Calculated properties

monoclinic ScGa<sub>2</sub>Zr<sub>3</sub>N<sub>6</sub> [C2/m, No. 12] | DFT-PBEsol | density of states within about 0.4 eV of the Fermi level: 0.261 states/eV per atom | shear modulus (Hill average): 123.5 GPa | Young's modulus (Hill average): 311.6 GPa | highest zone-centre vibration of the computed cell: 595.6 cm⁻¹ | energy of mixing from ScZrN2 and GaZrN2 in the P4/mmm structure: 20.71 meV/atom | Poisson's ratio (Hill average): 0.262
orthorhombic RbKAuAs [Amm2, No. 38] | DFT-PBEsol (remark: doubtful) | static dielectric constant: 13.1